Simulation summary

When CaLaAsTe in #160 is calculated with r2SCAN+rVV10, the mass density is 5.14 g/cm^3, the signed distance to the hull of all other phases (positive above) is 53 meV per atom and the energy of cohesion is 4.83 eV/atom.
When the (110) surface of intermetallic GaSnBi in #107 is calculated with RPBE, the surface energy per unit area is 0.24 J/m^2.